- Ni7Fe6Cr (P4/mmm, #123), at 1.5 gigapascals: DFT-PBEsol net magnetization 1.3 μB per atom
- Co3Si (Pm-3m, #221): DFT (r2SCAN) net magnetization 1.1 μB per atom